Calculated properties

With DFT (PBEsol), we obtain for BiPO4 (001) in Cmcm (10.8 Å film) an E_surf of 0.38 J/m2.
Calculations on FeCoB2 (010) in Amm2 (7.2 Å film) with SevenNet-l3i5 (machine-learned potential) yield an E_surf of 2.72 J/m2.
Calculations on the (110) surface of In2PAs in I-42d (4.3 Å film) with optB88-vdW (remark: doubtful: it includes the strain energy of another functional's geometry) yield an E_surf of 0.58 J/m2.
With DFT (PBEsol), we obtain for GaAl2 (001) in C2/c (9.2 Å film) an E_surf of 0.85 J/m2.
Calculations on the (100) surface of Zn5S2Se2Te in I-4m2 (4.0 Å film) with PBE+D3(BJ) (remark: doubtful: it includes the strain energy of another functional's geometry) yield an E_surf of 0.46 J/m2.
With DFT (PBEsol), we obtain for MgZnPI (11-20) in P3m1 (4.3 Å film) an E_surf of 0.31 J/m2.
With PBE+D3(BJ), we obtain for the (11-20) surface of In2CTe in R3m (8.0 Å film) (remark: doubtful: it includes the strain energy of another functional's geometry) an E_surf of 0.63 J/m2.
Calculations on MnFePtCo (110) in P4mm (6.0 Å film) with PET-OMat-S (machine-learned potential) yield an E_surf of 1.96 J/m2.
Calculations on Cs2GeF6 (110) in Fm-3m (13.0 Å film) with PET-MAD-S 1.6 (machine-learned potential) yield an E_surf of 0.19 J/m2.
With SevenNet-l3i5 (machine-learned potential), we obtain for the (100) surface of FeYAsS in P4/nmm (6.7 Å film) an E_surf of -0.10 J/m2.
With DFT (PBEsol), we obtain for CoNiSi4 (11-20) in R-3m (5.7 Å film) an E_surf of 1.85 J/m2.
Experiment gives W (bcc, Im-3m) a mean surface energy of 2.8 J/m². With RPBE, we obtain for bcc W (111) (21.1 Å film) (remark: doubtful: it includes the strain energy of another functional's geometry) an E_surf of 3.51 J/m2.